[r2SCAN+rVV10] ScInTe3 in Cmc21: heat of formation = -0.9 eV per atom
[r2SCAN+rVV10] W₃Mo in Pm3̄n, no. 223, (310) facet: electron work function = 4.5 eV
[r²SCAN] Y₃InN₄ in Pm3̄m, no. 221: total magnetic moment per atom = 0.0 μB/atom
[HSE] Ag₃SbO₄ in Pmn2₁, no. 31: heat of formation = -0.5 eV per atom
[HSE] Zn2TiGeN4 in I-4: heat of formation = -0.6 eV per atom
[strained cells' levels (r2SCAN, without spin-orbit coupling)] Cd₂Se₃S in Pm, no. 6: hole deformation potential Ξh = 2.2 eV
[r2SCAN+rVV10] Na₅InSe₄ in Pbca, no. 61: total magnetic moment per atom = 0.0 μB/atom
[r2SCAN+rVV10] hexagonal antiperovskite Ba₃SbN in P6₃/mmc, no. 194: calculated Eg = 1.1 eV
[HSE] CdSb₂ in P2₁/c, no. 14: calculated Eg = 0.7 eV
[r²SCAN] Rb₃KBa₄Ti₄Nb₄O₂₄ in Cm, no. 8: heat of formation = -3.1 eV per atom
[r²SCAN] SrLa₂Mn₃Sn₃ in P4/nmm, no. 129: largest atomic magnetic moment = 4.19 Bohr magnetons, saturation magnetization = 0.00 T, magnitude of the spin polarisation P at the Fermi energy = 0.00 %, E(lowest non-FM order) − E(FM) = -123 meV per magnetic atom
[r2SCAN+rVV10] KTlSe in R3m, no. 160: heat of formation = -0.8 eV per atom
[r2SCAN+D4] ZrTe in P4/nmm, no. 129: total magnetic moment per atom = 0.0 μB/atom
[r²SCAN] Hf₃B₄Se in P6̄m2, no. 187: compression modulus = 214 GPa
[HSE] Na₄Eu(CN₂)₃ in Im3̄m, no. 229: calculated Eg = 1.8 eV
[r2SCAN+rVV10] Mg5Bi2Sb8 in I4122: heat of formation = -0.2 eV per atom